formula, space group, case, theory, remark, ΔEf [eV]
intermetallic NiSn₂, No. 225, "neutral native Ni interstitial (Niᵢ), in the nickel-rich limit, using a cell of 24 atoms", HSE06, doubtful: it includes the strain energy of another functional's geometry, 0.9